boron nitride (F-43m), primary knock-on nitrogen atom, bonded to 4 B, 184-atom cell at 0 K, kicked along [-0.08 -1 -0.75], 33° from pointing at a bonded neighbour, on a line that passes 0.4 Å from the N atom 2.5 Å ahead, one trajectory after a recoil of 32.6 eV by r2SCAN molecular dynamics => kinetic energy of the primary knock-on atom at 2.66 fs 25.95 eV, kinetic energy of the primary knock-on atom at 3.75 fs 20.27 eV, kinetic energy of the primary knock-on atom at 5.54 fs 14.36 eV, kinetic energy of the primary knock-on atom at 7.7 fs 11.25 eV, kinetic energy of the primary knock-on atom at 12.05 fs 5.05 eV, kinetic energy of the primary knock-on atom at 18.26 fs 1.95 eV